Calculations on pseudomorphic Zn on single-layer WSe₂ (1-monolayer film) with r²SCAN+rVV10 yield a work function of 3.91 eV, a shortest distance from the first layer to substrate Se of 3.39 Å, a Bader charge per atom of the first layer of 0.05 e and a magnitude of the top layer's Hirshfeld spin moment per atom of 0.00 μB. Calculations on an adlayer of NH on the Al-terminated (110) surface of Al₃Ti (cell cross-section 1.4 nm^2) with rev-vdW-DF2 (remark: lies above a mixture of thinner and denser layers in rev-vdW-DF2) yield a work function (6.4 per nm²) of 3.08 eV, a work function (8.6 per nm²) of 3.27 eV and a work function (10.7 per nm²) of 3.36 eV. Calculations on a free-standing 1.68 nm diameter [111] nanowire of Al3Sc in Pm-3m (92 atoms per repeat, as Al69Sc23) with r²SCAN (remark: this method missed its lab check on elements' work functions) yield a work function of 3.86 eV. With RPBE on rescaled r²SCAN geometries, we obtain for a free-standing (100) slab, 0.51 nm thick, of nickel monosilicide (NiSi) in Pnma, No. 62 (8 atomic planes, both surfaces ending in Si 0.87 Å above the adjacent Ni plane as cut) (remark: this method missed its lab check on elements' work functions) a work function of 4.77 eV. With r²SCAN+rVV10, we obtain for an inhibitor layer of butylphosphonic acid (bound by BuPO3H2 → PC4H10O3* + ½ H2) on bare Ru(0001) (1.57 nm² cell, 0.6 molecules per nm²) a work function of 4.34 eV. With rev-vdW-DF2, we obtain for an adlayer of tmeda on Al/Co-terminated CoAl(110) (0.91 nm² cell, tmeda: tetramethylethylenediamine) a work function (1.1 per nm²) of 3.34 eV, a mean Bader charge per adsorbate (1.1 per nm²) of -0.02 e, a work function (2.2 per nm²) of 3.19 eV and a mean Bader charge per adsorbate (2.2 per nm²) of -0.14 e. Calculations on an adlayer of NO on Si-terminated tetragonal WSi2(112) (1.24 nm² cell) with rev-vdW-DF2 (remark: the surface itself rearranges; lies above a mixture of thinner and denser layers in rev-vdW-DF2) yield a work function (8.0 per nm²) of 5.97 eV and a mean Bader charge per adsorbate (8.0 per nm²) of -2.14 e. Calculations on formerly bare TiN(100) after exchanging 5.6 N per nm² for O at 2 O per N (0.71 nm^2 surface supercell) with r²SCAN+rVV10 (remark: a rebuilt layer, which a real surface needn't reach) yield a work function of 4.39 eV and a change in work function from the unmodified surface of 1.59 eV.